First-principles data

reaction MoO2Br2(g) + 3/8 (CH3)2NNH2(g) → Mo(s) + 3/4 CO2(g) + 3/8 N2(g) + 2 HBr(g) + 1/2 H2O(g); optB88-vdW//rev-vdW-DF2 (remark: this method missed its lab check, putting depositions too far uphill); electronic reaction energy 1.69 eV; reaction free energy with each gas at 1 bar (200 °C) 0.06 eV; reaction free energy with each gas at 1 bar (300 °C) -0.23 eV; reaction free energy with each gas at 1 bar (400 °C) -0.52 eV
reaction TaBr5(g) + 9/2 SiH3N(CH3)2(g) → TaSi2(s) + 9/2 CH3NCH2(g) + 5/2 SiBr2(g) + 9 H2(g); RPBE//rev-vdW-DF2 (remark: this method missed its lab check, putting depositions too far uphill); electronic reaction energy 7.37 eV; reaction free energy with each gas at 1 bar (200 °C) -0.25 eV; reaction free energy with each gas at 1 bar (300 °C) -1.59 eV; reaction free energy with each gas at 1 bar (400 °C) -2.95 eV
the reaction 1/2 [RuCl2(CO)3]2(g) + HCHO(g) → Ru(s) + 4 CO(g) + 2 HCl(g); r2SCAN+rVV10//rev-vdW-DF2 (remark: this method missed its lab check, putting depositions too far uphill); electronic reaction energy 3.94 eV; reaction free energy with each gas at 1 bar (200 °C) 0.49 eV; reaction free energy with each gas at 1 bar (300 °C) -0.15 eV; reaction free energy with each gas at 1 bar (400 °C) -0.79 eV
reaction Rh(CH2CHCHCH2)Cp(g) + 18 HCOOH(g) → Rh(s) + 27 CO(g) + 29/2 H2(g) + 9 H2O(g); RPBE//rev-vdW-DF2 (remark: this method missed its lab check, putting depositions too far uphill); electronic reaction energy 23.17 eV; reaction free energy with each gas at 1 bar (200 °C) -2.57 eV; reaction free energy with each gas at 1 bar (300 °C) -7.01 eV; reaction free energy with each gas at 1 bar (400 °C) -11.47 eV
reaction 6 Al(CH3CH(CH2)CH3)3(g) + Ru(tmm)(CO)3(g) → RuAl6(s) + 7 CH3CH(CH3)CH3(g) + 12 CH3C(CH2)CH3(g) + 3 CO(g) + H2(g), tmm: trimethylenemethane; rev-vdW-DF2 (remark: this method missed its lab check, putting depositions too far uphill); electronic reaction energy 1.72 eV; reaction free energy with each gas at 1 bar (200 °C) -10.71 eV; reaction free energy with each gas at 1 bar (300 °C) -13.10 eV; reaction free energy with each gas at 1 bar (400 °C) -15.46 eV
reaction Ni(dmap)2(g) + 2/3 Si3H8(g) → NiSi2(s) + 2 CH3N(CH3)CH2C(CH3)O(g) + 11/3 H2(g), dmap: 1-dimethylamino-2-propoxide; r2SCAN+rVV10//rev-vdW-DF2 (remark: this method missed its lab check, putting depositions too far uphill); electronic reaction energy -0.16 eV; reaction free energy with each gas at 1 bar (200 °C) -3.37 eV; reaction free energy with each gas at 1 bar (300 °C) -3.95 eV; reaction free energy with each gas at 1 bar (400 °C) -4.53 eV
reaction Ir(EtCp)(cod)(g) + 1/2 Si2Cl6(g) + 4 H2(g) → IrSi(s) + cyclo[C(CHCH3)CHCHCHCH](g) + 2 C2H4(g) + C2H2(g) + 2 CH4(g) + 3 HCl(g), cod: 1,5-cyclooctadiene; optB88-vdW//rev-vdW-DF2 (remark: this method missed its lab check, putting depositions too far uphill); electronic reaction energy 2.96 eV; reaction free energy with each gas at 1 bar (200 °C) -0.35 eV; reaction free energy with each gas at 1 bar (300 °C) -1.04 eV; reaction free energy with each gas at 1 bar (400 °C) -1.72 eV
the reaction TiF4(g) + 4 SiH3N(CH3)2(g) → TiSi2(s) + 4 CH3NCH2(g) + 2 SiF2(g) + 8 H2(g); rev-vdW-DF2 (remark: this method missed its lab check, putting depositions too far uphill); electronic reaction energy 7.37 eV; reaction free energy with each gas at 1 bar (200 °C) 0.93 eV; reaction free energy with each gas at 1 bar (300 °C) -0.20 eV; reaction free energy with each gas at 1 bar (400 °C) -1.34 eV
the reaction Co(Me-amd)2(g) + Si2H6(g) → CoSi2(s) + 2 CH3NC(CH3)NCH2(g) + 4 H2(g), Me-amd: N,N'-dimethylacetamidinate; r2SCAN+rVV10//rev-vdW-DF2 (remark: this method missed its lab check, putting depositions too far uphill); electronic reaction energy 0.25 eV; reaction free energy with each gas at 1 bar (200 °C) -2.29 eV; reaction free energy with each gas at 1 bar (300 °C) -2.72 eV; reaction free energy with each gas at 1 bar (400 °C) -3.17 eV
reaction [CuCl]4(g) → 4 CuCl(s); rev-vdW-DF2 (remark: this method missed its lab check, putting depositions too far uphill); electronic reaction energy -1.08 eV; reaction free energy with each gas at 1 bar (200 °C) -0.29 eV; reaction free energy with each gas at 1 bar (300 °C) -0.14 eV; reaction free energy with each gas at 1 bar (400 °C) 0.01 eV
reaction Ir(Me-amd)(CO)2(g) + 1/2 [AlI3]2(g) → IrAl(s) + CH3NC(CH3)NCH2(g) + 2 CO(g) + 1/2 H2(g) + 3/2 I2(g), Me-amd: N,N'-dimethylacetamidinate; optB88-vdW//rev-vdW-DF2 (remark: this method missed its lab check, putting depositions too far uphill); electronic reaction energy 4.06 eV; reaction free energy with each gas at 1 bar (200 °C) 1.53 eV; reaction free energy with each gas at 1 bar (300 °C) 1.08 eV; reaction free energy with each gas at 1 bar (400 °C) 0.63 eV
the reaction 5 NbF5(g) + 37/4 SiHCl3(g) + 37/4 H2(g) → Nb5Si3(s) + 25/4 SiF4(g) + 111/4 HCl(g); optB88-vdW//rev-vdW-DF2 (remark: this method missed its lab check, putting depositions too far uphill); electronic reaction energy 9.73 eV; reaction free energy with each gas at 1 bar (200 °C) 3.73 eV; reaction free energy with each gas at 1 bar (300 °C) 2.48 eV; reaction free energy with each gas at 1 bar (400 °C) 1.24 eV
the reaction Ir(acac)3(g) + 9/2 CH3CH(CH3)OH(g) → Ir(s) + 9/2 CH3C(CH3)O(g) + 6 CH3CHO(g) + 3/2 C2H4(g), acac: acetylacetonate; r2SCAN+rVV10//rev-vdW-DF2 (remark: this method missed its lab check, putting depositions too far uphill); electronic reaction energy 5.68 eV; reaction free energy with each gas at 1 bar (200 °C) -1.07 eV; reaction free energy with each gas at 1 bar (300 °C) -2.29 eV; reaction free energy with each gas at 1 bar (400 °C) -3.51 eV
reaction Pt(CH3)2(cod)(g) + SiH4(g) → PtSi(s) + 2 CH2CHCCH(g) + 4 H2(g) + 2 CH3(g), cod: 1,5-cyclooctadiene; rev-vdW-DF2 (remark: this method missed its lab check, putting depositions too far uphill); electronic reaction energy 7.30 eV; reaction free energy with each gas at 1 bar (200 °C) 1.86 eV; reaction free energy with each gas at 1 bar (300 °C) 0.91 eV; reaction free energy with each gas at 1 bar (400 °C) -0.04 eV
reaction Ni(tmeda)Cl2(g) + H2(g) → Ni(s) + tmeda(g) + 2 HCl(g), tmeda: tetramethylethylenediamine; RPBE//rev-vdW-DF2 (remark: this method missed its lab check, putting depositions too far uphill); electronic reaction energy 0.32 eV; reaction free energy with each gas at 1 bar (200 °C) -0.67 eV; reaction free energy with each gas at 1 bar (300 °C) -0.86 eV; reaction free energy with each gas at 1 bar (400 °C) -1.04 eV
reaction 1/2 [Al(N(CH3)2)3]2(g) + RhCp(CO)2(g) → RhAl(s) + CpH(g) + 3 CH3NCH2(g) + 2 CO(g) + H2(g); RPBE//rev-vdW-DF2 (remark: this method missed its lab check, putting depositions too far uphill); electronic reaction energy 3.15 eV; reaction free energy with each gas at 1 bar (200 °C) -1.48 eV; reaction free energy with each gas at 1 bar (300 °C) -2.31 eV; reaction free energy with each gas at 1 bar (400 °C) -3.15 eV
reaction Ru(chd)(CO)3(g) + SiCl4(g) + H2(g) → RuSi(s) + C6H6(g) + 3 CO(g) + 4 HCl(g), chd: 1,3-cyclohexadiene; rev-vdW-DF2 (remark: this method missed its lab check, putting depositions too far uphill); electronic reaction energy 4.37 eV; reaction free energy with each gas at 1 bar (200 °C) 0.53 eV; reaction free energy with each gas at 1 bar (300 °C) -0.19 eV; reaction free energy with each gas at 1 bar (400 °C) -0.90 eV
reaction 2 NiCp(NO)(g) + SiCl4(g) + 8 H2(g) → Ni2Si(s) + 2 CpH(g) + 4 HCl(g) + 2 NH3(g) + 2 H2O(g); r2SCAN+rVV10//rev-vdW-DF2 (remark: this method missed its lab check, putting depositions too far uphill); electronic reaction energy -5.72 eV; reaction free energy with each gas at 1 bar (200 °C) -4.77 eV; reaction free energy with each gas at 1 bar (300 °C) -4.79 eV; reaction free energy with each gas at 1 bar (400 °C) -4.79 eV
reaction 1/2 [Cu(iPr-amd)]2(g) + 3/2 [AlCl3]2(g) + 11/2 H2(g) → CuAl2(s) + AlH2(iPr-amd)(g) + 9 HCl(g), iPr-amd: N,N'-diisopropylacetamidinate; r2SCAN+rVV10//rev-vdW-DF2 (remark: this method missed its lab check, putting depositions too far uphill); electronic reaction energy 9.80 eV; reaction free energy with each gas at 1 bar (200 °C) 7.64 eV; reaction free energy with each gas at 1 bar (300 °C) 7.20 eV; reaction free energy with each gas at 1 bar (400 °C) 6.77 eV
reaction MoH2Cp2(g) + Si2Cl6(g) + 3 H2(g) → MoSi2(s) + 2 CpH(g) + 6 HCl(g); r2SCAN+rVV10//rev-vdW-DF2 (remark: this method missed its lab check, putting depositions too far uphill); electronic reaction energy 3.43 eV; reaction free energy with each gas at 1 bar (200 °C) 1.22 eV; reaction free energy with each gas at 1 bar (300 °C) 0.75 eV; reaction free energy with each gas at 1 bar (400 °C) 0.30 eV
reaction W((CH3)3CN)2(N(CH3)2)2(g) + 2 SiH4(g) → WSi2(s) + 2 CH3C(CH2)CH3(g) + 2 CH3NCH2(g) + 3 H2(g) + 2 NH3(g); optB88-vdW//rev-vdW-DF2 (remark: this method missed its lab check, putting depositions too far uphill); electronic reaction energy 2.02 eV; reaction free energy with each gas at 1 bar (200 °C) -2.31 eV; reaction free energy with each gas at 1 bar (300 °C) -3.15 eV; reaction free energy with each gas at 1 bar (400 °C) -4.00 eV